PBEsol on HSE06 geometries run on InGaZnO₄ (indium gallium zinc oxide) [P2/m], vacancy–H complex (v_{In}–Hᵢ), Ga and Zn ordered in rows, charge -1, spin 1/2, on the In site with 6 O at a mean 2.19 Å, about Cs symmetry, nucleus: Zn with 5 O at 1.97 to 2.20 Å, 2.02 Å from the atom with the most spin finished: zinc-67 nuclear quadrupole coupling constant (NQCC) = -12.9 MHz, net unpaired spin inside the atomic Voronoi polyhedron = 0.046 electrons
transition-state theory on optB88-vdW//r2SCAN+rVV10 run on Ge(100) (2×1) reconstructed surface with every dimer atom capped by one H, reaction Ge-H* + GeH4 → Ge-GeH3* + H2, 1.28 nm² cell, gas at 10 Pa (remark: r2SCAN+rVV10 missed its lab check on sticking probabilities; other bonds change too) finished: Arrhenius activation energy of the reaction from the adsorbed state at 250 °C = 1.54 eV, base-10 logarithm of the unimolecular rate constant from the adsorbed state in s⁻¹ at 250 °C = -2.7, log10 of the backward rate constant (s⁻¹) at 250 °C = -8.8, log10 of the probability of reaction per gas-surface collision at 250 °C = -15.2
ωB97X-D3(BJ) run on gaseous TiH2Cl⁺, triplet, rearranged, cation of: chlorodihydridotitanium finished: minimum Ti-H distance = 2.119 Å, Ti–Cl distance = 2.175 Å
scalar-relativistic MP2 run on isolated neutral Na–K diatomic system, lowest electronic state found, relative to the separate atoms (remark: not checked against measurements) finished: pair potential V(r) at r = 1.5 Å = 10.06 eV, pair potential V(r) at r = 1.6 Å = 6.993 eV, pair potential V(r) at r = 1.8 Å = 3.504 eV, pair potential V(r) at r = 2 Å = 1.839 eV, pair potential V(r) at r = 2.2 Å = 0.956 eV, pair potential V(r) at r = 2.4 Å = 0.420 eV
HSE06 on r2SCAN+rVV10 geometries run on zinc-blende AlN co-doped with 4.17% Ca on the cation sublattice and 4.17% O on the anion sublattice, stress-free, one quasi-random Al46Ca2N46O2 cell (remark: this method missed its lab check) finished: calculated band gap (counting any defect levels) = 4.00 eV
PBE0-D3(BJ)//ωB97X-D3(BJ) run on gaseous CH2FCF3, name: 1,1,1,2-tetrafluoroethane finished: VIE = 13.09 eV, adiabatic IE = 11.77 eV
r2SCAN meta-GGA run on amorphous Ga-Zn oxide (Ga:Zn = 1:5), Zn atom (bonded to 4 O; 3.30 Å from the defect) at an O vacancy holding one H (charge -1; as H on metal; the missing O was bonded to 1 Ga and 3 Zn; nearest metals Zn at 1.4 Å, Zn at 1.9 Å, Zn at 2.0 Å, Ga at 2.3 Å and Zn at 3.3 Å) (remark: not checked against measurements; a learned potential made the glass; it may ionize in a larger cell; metals trap two of the electrons, and in HSE06 such forms are almost never as stable as charge +1; without the cell's charged background, about 0.2 eV higher per unit of positive charge; with the core hole its sign may differ) finished: initial-state Zn 1s core-level shift (CLS) from the mean Zn binding energy in the defect-free film = 0.76 eV, initial-state Zn 1s core-level shift (CLS) from the same atom's binding energy in the pristine structure = -0.04 eV
r2SCAN on HSE06 geometries run on zincblende Si₀.₅Ge₀.₅ [F4̄3m], vacancy–H complex (v_{Si}–Hᵢ), an ordered alloy, charge -2, spin 1/2, about Cs symmetry, nucleus: Ge with 4 Si at 2.41 to 2.43 Å, 4.17 Å from the atom with the most spin, mean of 2 alike finished: net unpaired spin inside the atomic Voronoi polyhedron = 0.030 electrons
LAK on r2SCAN geometries run on amorphous indium-zinc oxide (1:1 In:Zn), Zn atom (with a share of the trapped electrons; neighbours O at 1.99, 2.01 and 2.05 Å; nearest metal Zn at 2.64 Å; 1.55 Å from the defect) at an O vacancy (charge 0; the missing O was bonded to 1 In and 3 Zn; nearest metals Zn at 1.5 Å, Zn at 1.7 Å, Zn at 1.7 Å, Zn at 2.7 Å and In at 3.0 Å) (remark: such values missed their lab check; a learned potential made the glass; it may ionize in a larger cell; includes a lasting rearrangement of the glass) finished: ⁶⁷Zn NMR quadrupolar coupling parameter C_Q = -4.2 MHz, EFG asymmetry parameter η = 0.77
r2SCAN-D4//ωB97X-D3(BJ) run on the gas-phase dissociative ionization e⁻ + dmap → (CH3)2NCH2C(O)CH3 + H⁺ + 2 e⁻, parent molecule: 1-dimethylamino-2-propoxyl radical (remark: not checked against measurements) finished: thermodynamic energy threshold E_thr at 0 K = 14.54 eV
ωB97M-V//r2SCAN+rVV10 run on amorphous AlF3, reaction Al(C2H5)* + F* + C2H6(g) → Al(C2H5)2* + HF(g) at a top Al atom (originally bonded to 5 F), 1.39 nm² cell (remark: not checked against measurements; a state may be metastable; one site of one small amorphous model) finished: ligand uptake energy (negative = exothermic) = 3.10 eV
PBE0-D3(BJ)/SMD//B3LYP-D4 run on Si–C bond cleavage in the SiC or SiCO cluster model Si(CH₂SiH₃)₂F-CH₂SiH₃ by HF₂⁻ in aqueous solution, 3 further explicit waters, etchant at 1 mol/L, an alternative to the lowest path found, associative path (remark: this method missed its lab check) finished: Δ‡G at 25 °C (greatest increase from the reactants or any preceding local minimum) = 164.1 kJ/mol
harmonic transition-state theory on rev-vdW-DF2 run on reaction Ti(CH3CH(CH3)O)2* → Ti(CH3CH(CH3)O)(CH3C(CH3)O)* + H* on Al-terminated γ-TiAl(110) (remark: this method missed its lab check on barriers; the barrier may be too low, as DFT didn't follow the whole path) finished: log10 kf(200 °C) in s⁻¹ = 4.3, log10 kf(300 °C) in s⁻¹ = 5.7, log10 kf(400 °C) in s⁻¹ = 6.7, log10 kb (s⁻¹ per site, unit coverages) at 300 °C = 7.4
a collision-limit estimate on ωB97M(2)//PBE0-D3(BJ) run on the gas-phase reaction Pt(CO)3(PF3) → Pt(CO)2(PF3) + CO (remark: not checked against measurements) finished: upper-limit estimate of log10(k∞ / s⁻¹) at T = 200 °C = 11.0, upper-limit estimate of log10(k∞ / s⁻¹) at T = 300 °C = 12.4
DFT (PBEsol) run on fcc copper bicrystal with a Σ3 [11̄0] asymmetric tilt boundary joining (771) and (113) planes (remark: the same calculation in r2SCAN missed its lab check) finished: grain boundary formation energy = 0.433 J m-2
binary-encounter-Bethe (BEB) theory on Hartree-Fock orbitals with an ωB97M-V threshold run on gaseous 1-C6H12, name: 1-hexene (remark: not checked against measurements) finished: Maxwell-averaged electron ionisation rate coefficient ⟨σv⟩ at Te = 2 eV = 2.8e-16 m³/s, Maxwell-averaged electron ionisation rate coefficient ⟨σv⟩ at Te = 3 eV = 2.5e-15 m³/s, Maxwell-averaged electron ionisation rate coefficient ⟨σv⟩ at Te = 5 eV = 1.8e-14 m³/s, Maxwell-averaged electron ionisation rate coefficient ⟨σv⟩ at Te = 10 eV = 9.9e-14 m³/s
r2SCAN+rVV10 run on a-HfO₂, one Kr atom, at one cell's lowest site, centred 1.68 Å from the nearest atom of the undisturbed glass, closest contact Kr to O 2.65 Å, at rest (remark: a learned potential made the glass; bonds of the glass change) finished: net charge on the Kr atom by Bader partitioning = 0.00 e, maximum atomic displacement of the glass = 1.32 Å, deformation energy of the glass = 0.99 eV, ΔE_strain remaining in the host after gas removal = 0.56 eV
ωB97M-V/C-PCM//B3LYP-D4 run on HF₂⁻-induced rupture of the Si–Si bond in the model SiGe cluster SiH₂(OH)-Si(SiH₃)(GeH₃)₂ in water, 3 further explicit waters, etchant at 1 mol/L, associative path (remark: this method missed its lab check) finished: free energy of the product complex with respect to the isolated reactants at 25 °C = -89.2 kJ/mol
ωB97M-V//ωB97X-D3(BJ) run on dissociative attachment process e + InCl₃(OH₂) → Cl⁻ + InCl₂(OH₂) in the gas phase (remark: not checked against measurements) finished: thermodynamic energy threshold E_thr at 0 K = 0.28 eV
scalar-relativistic r2SCAN run on an isolated pair of neutral Ne and Re atoms, lowest electronic state found, the interaction energy over the bare nuclei's repulsion (remark: not checked against measurements; lacks spin-orbit coupling, which matters here) finished: interatomic screening function at 1.5 Å separation = 0.00132, interatomic screening function at 1.6 Å separation = 0.000994, interatomic screening function at 1.8 Å separation = 0.000530, interatomic screening function at 2 Å separation = 0.000293, interatomic screening function at 2.2 Å separation = 0.000171, interatomic screening function at 2.4 Å separation = 0.000103
a collision-limit estimate on PBE0-D3(BJ) run on gas-phase reaction Fe(CO)4(NH3) → Fe(CO)3(NH3) + CO (remark: not checked against measurements; a ground state's spin is unsure) finished: upper-limit estimate of log10(k∞ / s⁻¹) at T = 200 °C = 7.1, upper-limit estimate of log10(k∞ / s⁻¹) at T = 300 °C = 9.2, upper-limit estimate of log10(k∞ / s⁻¹) at T = 400 °C = 10.7
r2SCAN molecular dynamics run on Si(100)-(2×1), with one H on each dimer atom, then modified (added HCl: 0.8 per nm²), recoil ejection of SiH2 from the surface, kick along the outward normal to the group SiH2 as a whole, which has 2 Si-Si bonds to the surface and whose Si lies 1.78 Å below the highest atom, 1.18 nm² cell at 0 K, one trajectory after a recoil of 6.438 eV finished: normal translational energy of SiH₂ at t = 220.36 fs = 0.09 eV
binary-encounter-Bethe (BEB) theory on Hartree-Fock orbitals with an ωB97M-V threshold run on gaseous AlH3, name: aluminium trihydride (remark: not checked against measurements) finished: Maxwell-averaged electron ionisation rate coefficient ⟨σv⟩ at Te = 2 eV = 1.5e-16 m³/s, Maxwell-averaged electron ionisation rate coefficient ⟨σv⟩ at Te = 3 eV = 1.3e-15 m³/s, Maxwell-averaged electron ionisation rate coefficient ⟨σv⟩ at Te = 5 eV = 8.6e-15 m³/s, Maxwell-averaged electron ionisation rate coefficient ⟨σv⟩ at Te = 10 eV = 4.1e-14 m³/s
PBE0-D3(BJ)//ωB97X-D3(BJ) run on Ta(CH₃)₃Cl₂ + SiH₂ → Ta(SiH₂CH₃)(CH₃)₂Cl₂ (insertion, gas phase) (remark: the same calculation in ωB97M-V missed its lab check on activation energies; a lower saddle may exist) finished: enthalpy of activation at 298 K (singlet pathway, from separated reactants) = 5.3 kJ/mol